* non-crystalline Ga2O3, O atom (bonded to 3 Ga at 1.82 to 1.94 Å) (the lower in coupling of 2 such), defect-free, melt-quenched sample 8: HSE06 on r2SCAN geometries (remark: such values missed their lab check; a learned potential made the glass) quadrupole coupling C_Q of ¹⁷O 4.44 MHz
* amorphous In-Ga oxide (In:Ga = 1:2), O atom (bonded to 3 Ga; 3.56 Å from the defect) at an O vacancy holding one H (charge -1; as H on metal; the missing O was bonded to 1 In and 2 Ga; nearest metals Ga at 1.8 Å, In at 2.1 Å, Ga at 2.4 Å, In at 3.0 Å and Ga at 3.6 Å): r²SCAN (remark: such values missed their lab check; a learned potential made the glass; it may ionize in a larger cell; metals trap two of the electrons, and in HSE06 such forms are almost never as stable as charge +1) quadrupole coupling C_Q of ¹⁷O 5.70 MHz, field-gradient asymmetry η 0.59
* subsurface interstitial F under the Si/Ti-terminated C54-TiSi2(131) surface, axes a < b < c, 1.4 F atoms/nm², most stable site 2.15–4.3 Å below the surface: rev-vdW-DF2 (remark: metastable, as a structure with a displaced host atom lies lower) vibrational frequency of F in the fixed host (lowest of three modes) 215 cm⁻¹, vibrational frequency of F in the fixed host (middle of three modes) 345 cm⁻¹, vibrational frequency of F in the fixed host (highest of three modes) 407 cm⁻¹
* zinc-blende ZnSe (space group F-43m), vacancy on Zn's site, charge -2, no free-carrier scattering, 1e20 defects/cm³: HSE06 (partly with r2SCAN force constants) + T-matrix and Boltzmann transport (remark: the same calculation in r2SCAN missed its lab check on dopants that give free carriers; the defect's scattering is probably a little low; a lower structure may have been missed; this charge state may not be the stable one) lattice thermal conductivity at 200 K 14.4 W/(m K), lattice thermal conductivity at 400 K 8.23 W/(m K), lattice thermal conductivity at 600 K 5.65 W/(m K)
* zircon-type hafnium orthosilicate, Si–Ti complex (Si_Hf–Ti_Hf), minimum-energy configuration at every charge state: HSE06 (remark: it may have changed its form; not checked against measurements) change in formation energy at a hydrostatic volume change of -1.5% (charge 0) -357 meV, change in formation energy at -2% biaxial strain in the (001) plane (charge 0) -1218 meV
* hydroxylated wurtzite ZnO(0001), with 5.6 bridging OH per nm², N atom (in C4H13N2OSn; bonded to 2 C and Sn, and to Zn of the surface) of the adsorbed product of the step O-Sn(NMe2)3* + H2O → O-Sn(NMe2)2(OH)* + HNMe2 (earlier: Sn(NMe2)4 binds at O-H and loses NMe2 as HNMe2), coverage 0.92 per nm²: HSE06 ΔSCF on r2SCAN+rVV10 geometries (remark: not checked against measurements; the slab has an unscreened polarization field; the product may have lower forms) core-level N 1s binding-energy shift (relative to N bonded to 2 C and Sn in gaseous Sn(NMe2)4) -2.01 eV
* amorphous Ga-Zn oxide (Ga:Zn = 5:1), O atom (bonded to 2 Ga and 1 Zn; 3.13 Å from the defect) at an O vacancy (charge +2; the missing O was bonded to 3 Ga and 1 Zn; nearest metals Zn at 2.3 Å, Ga at 2.4 Å, Ga at 2.5 Å, Ga at 2.6 Å and Ga at 3.2 Å): r²SCAN (remark: such values missed their lab check; a learned potential made the glass; includes a lasting rearrangement of the glass) quadrupole coupling C_Q of ¹⁷O 5.74 MHz, field-gradient asymmetry η 0.62
* monoclinic hafnia, Hf-site Pd, charge +1, spin 1/2, about C1 symmetry, nucleus: O with 3 Hf at 2.03 to 2.16 Å, 2.94 Å from the atom with the most spin: DD-PBE0 on HSE06 geometries isotropic ¹⁷O hyperfine coupling a -3.99 MHz, axial ¹⁷O hyperfine coupling b (A∥ = a + 2b) -5.19 MHz, quadrupole coupling eQVzz/h of ¹⁷O -1.13 MHz, net spin on the atom (in its Voronoi cell) 0.029 electrons
* amorphous In-Ga-Zn oxide (In:Ga:Zn = 1:3:6), Zn atom (bonded to 4 O; 2.86 Å from the defect) at an O vacancy holding one H (charge +1; as H on metal; the missing O was bonded to 4 Zn; nearest metals Zn at 2.0 Å, Zn at 2.0 Å, Zn at 2.9 Å, Zn at 2.9 Å and Zn at 3.3 Å): HSE06 on r2SCAN geometries (remark: such values missed their lab check; a learned potential made the glass) quadrupole coupling C_Q of ⁶⁷Zn 28.7 MHz
* O vacancy near an interface of the Al-doped HfO2/SiO2 bilayer on Si(001), 0.2 Å into the amorphous HfO2 from interface 3, the second interface of SiO2 with HfO2, total charge 0, reaction: the O vacancy + H2 → 2 H on its cations: r²SCAN (remark: one path at one site in one model; may include a change elsewhere in the stack; only H's modes are counted; not checked against measurements) zero-point correction to the forward barrier (with hydrogen) -0.066 eV, zero-point correction to the forward barrier (with deuterium) -0.047 eV, zero-point correction to the reverse barrier (with hydrogen) -0.072 eV, zero-point correction to the reverse barrier (with deuterium) -0.051 eV, zero-point correction to the reaction energy (with hydrogen) 0.007 eV, zero-point correction to the reaction energy (with deuterium) 0.005 eV
* MoF6 adsorbed on bare bixbyite-structured Y2O3(111), adsorbed without dissociation, 0.52/nm²: r2SCAN+rVV10 (remark: not checked against measurements; at best metastable, as a reacted form is lower in r2SCAN+rVV10) adsorption energy (negative if bound) -3.32 eV
* SiO2(101) (α-cristobalite, 4.9 single silanols/nm²), reaction O-Zr(NEtMe)(OH)2* + H2O → O-Zr(OH)3* + HNEtMe (co-reactant's ligand exchange; following O-H* + Zr(NEtMe)4 → O-Zr(NEtMe)3* + HNEtMe and then O-Zr(NEtMe)3* + H2O → O-Zr(NEtMe)2(OH)* + HNEtMe and then O-Zr(NEtMe)2(OH)* + H2O → O-Zr(NEtMe)(OH)2* + HNEtMe; the grafted Zr is bonded to one O and one OH of the surface), lateral cell size 1.63 nm²: r2SCAN+rVV10 (remark: this method missed its lab check on barriers) activation barrier (from the adsorbed state) 0.17 eV, transition-state energy (relative to the separated reactants) -0.58 eV, reverse barrier (from the adsorbed products) 1.07 eV, overall barrier (largest rise from any state to a later one, desorption included) 1.10 eV